Calculated properties

- CuPbVF$_{7}$ (space group C2, monoclinic): PBE+U formation energy -2.6 eV per atom
- ordered Sc$_{0.75}$In$_{0.25}$N (space group C2/m, monoclinic), under 1.5 GPa: GGA-PBE (remark: without LO-TO splitting) highest zone-center phonon frequency 602 cm⁻¹
- WMnZn (space group Ama2): PET-OMat-S (machine-learned potential) formation energy 0.2 eV per atom
- KMnAl$_{10}$O$_{17}$ (space group R3m, rhombohedral): r²SCAN net magnetic moment 0.1 μB per atom
- In2GaAlO6 (space group R3), +2% biaxial strain in the (11-20) plane: HSE06@PBE computed smallest direct gap 3.643 eV
- TaSiC$_{2}$ (space group P3m1, trigonal), P3m1-type order, 25% pairs of dissimilar atoms: SevenNet-0 (machine-learned potential) formation energy -0.2 eV per atom
- zinc-blende AlAs (space group F-43m), +2.25% shear strain between [110] and [001]: GGA-PBEsol static dielectric constant 12 [experiment: unstrained AlAs (zincblende, F-43m): static permittivity 10.1 (300 K)]
- HfZrC2 (space group Fd-3m): LAK density of states within about 0.4 eV of the Fermi level 0.125 states/eV per atom
- InGaMgO$_{4}$ (space group R3m, rhombohedral): GGA-PBE computed band gap 2.0 eV
- ZrMoCS (space group P$\bar{6}$m2, hexagonal), +1% biaxial strain parallel to (0001), zero out-of-plane strain: GGA-PBEsol mean distance to the nearest neighbour 2.335 Å, shortest distance from C to its first shell of neighbours 2.155 Å, longest distance from C to its first shell of neighbours 2.316 Å
- CdSnSbBi (space group R3m, rhombohedral): PW91 (remark: doubtful: it includes the strain energy of another functional's geometry) formation energy 0.0 eV per atom
- Al$_{2}$CS (space group R3m, rhombohedral): GGA-PBEsol computed band gap 0.8 eV
- BiSbSeTe2, sheet, +4.5% uniaxial strain in its plane, at right angles to a shortest lattice vector: r²SCAN ionization potential 5.4 eV
- theta-Al$_{2}$Cu (space group I4/mcm, tetragonal): GGA-PBE lattice constant a 6.046 Å, lattice constant c 4.881 Å, density 4.375 g/cm³, mean distance to the nearest neighbour 2.535 Å, shortest distance from Cu to another atom 2.440 Å [experiment: a = 6.063, c = 4.872 Å (CuAl2 type (tI12)), density 4.36 g/cm³ (θ)]
- HfSe$_{2}$ (space group P$\bar{3}$m1, trigonal), under 2 GPa: DFT-LDA volume 22 Å³ per atom
- Ta$_{2}$WC$_{3}$ (space group C2/m, monoclinic), -0.5% biaxial strain parallel to (001): GGA-PBEsol longest distance from C to its first shell of neighbours 2.213 Å, strain normal to the (001) plane 0.389 %